## added Ru atom in a-Ga2O3, charge +2, Fermi level at the gap centre, ⟨lowest-energy site⟩ averaged over the simulation cells
HSE06 on r²SCAN geometries results
remark: not checked against measurements; a learned potential made the glass; charge or spin leaves the guest in some cells; an electronic state is unsure
insertion energy relative to an isolated Ru atom: -5.29 eV

## gas-phase reaction Ta(NEtMe)5 + HF → TaF(NEtMe)4 + HNEtMe
transition-state theory on ωB97M-V//PBE0-D3(BJ) results
remark: not checked against measurements; the reactants first form a complex; the barrier from the reactants' complex may be much higher
log10 of the pseudo-first-order rate constant in s⁻¹ at 100 Pa of co-reactant and 200 °C: 3.4
log10 of the pseudo-first-order rate constant in s⁻¹ at 100 Pa of co-reactant and 300 °C: 3.1
log10 of the pseudo-first-order rate constant in s⁻¹ at 100 Pa of co-reactant and 400 °C: 2.9